Simulation summary

## orthorhombic La3TiAl2O9 (lanthanum titanium aluminum oxide) (Cmmm)
DFT (r2SCAN) results
cell volume per atom: 11.3 Å³/atom

## orthorhombic AlBN2 (Amm2)
r2SCAN+rVV10 results
computed bandgap energy: 2.70 eV

## cubic spinel germanium nitride, under uniaxial strain of +2% in the [110] direction
hybrid DFT (HSE06) results
computed lowest direct band-gap energy E_dir: 2.899 eV

## AuSbTe2 (R-3m)
DFT (PBE) results
lattice constant a: 4.303 Å
cell length c: 20.80 Å
calculated density: 8.571 g/cc
mean distance to the closest neighbouring atom: 2.991 Å

## hexagonal tungsten phosphide (P-6m2)
DFT (r2SCAN) results
heat of formation: -0.41 eV per atom

## monoclinic Ge2Si (C2/m), under 4 GPa
GFN1-xTB (tight binding) results
cell volume per atom: 22.4 Å³/atom

## orthorhombic Hf2SnGeO8 (Cmmm)
PET-MAD-S 1.6 (machine-learned potential) results
cell volume per atom: 11.6 Å³/atom

## ZrTi3O8 (Cm), -1% biaxial strain in the (100) plane
revPBE results
remark: doubtful
average electron effective mass: 2.01 m0

## orthorhombic Cs2Sn2Cl3Br3 (Pmm2), -1.2% biaxial strain parallel to (001)
DFT (r2SCAN) results
lattice constant a: 5.635 Å
lattice constant b: 8.045 Å
cell length c: 8.201 Å
calculated density: 3.793 g/cc
mean distance to the closest neighbouring atom: 2.957 Å
distance from bromine to the closest atom in its first coordination shell: 2.799 Å

## tetragonal MnFe3N (manganese iron nitride) (P4/mmm)
DFT (PBEsol) results
magnetization M: 1.63 μB per atom

## orthorhombic SnGeSi2O8 (Immm), applied [001]–[100] shear of +4.5%
MACE-MPA-0 (machine-learned potential) results
strain energy: 6.347 meV atom⁻¹
shear stress τ: 4.713 GPa

## hexagonal Pb3GaPO7 (P6_3mc)
MACE-MPA-0 (machine-learned potential) results
cell volume per atom: 17.4 Å³/atom